otherwise H-covered Si(111), reaction NH3(g) → NH2* + H* (dissociative adsorption) at two neighbouring top atoms (bare Si and bare Si), 1.15 nm² cell / transition-state theory on HSE06-D3(BJ)//r2SCAN+rVV10 (remark: r2SCAN+rVV10 missed its lab check on barriers) / log10 of the rate constant in s⁻¹ from the adsorbed state at 400 °C 9.6 / log10 of the rate constant in s⁻¹ from the adsorbed state at 600 °C 10.3 / log10 of the rate constant in s⁻¹ from the adsorbed state at 800 °C 10.7 / log10 of the rate constant in s⁻¹ from the adsorbed state at 1000 °C 11.0